Calculated properties

When gaseous BClI (name: chloroiodoboron) is calculated with binary-encounter-Bethe (BEB) theory on Hartree-Fock orbitals with an ωB97M-V threshold (remark: this method missed its lab check), the peak total electron-impact ionization cross section is 10.0 Å².